DFT results

r²SCAN+U predicts that Na2CoV2O4F6·2H2O (space group #14) has an effective density of states at the valence band edge at room temperature of 6.3e+20 cm^-3, a splitting between the top valence band and the next same-spin band of 0.00 eV and a magnitude of the VBM offset between spin channels of 0.38 eV.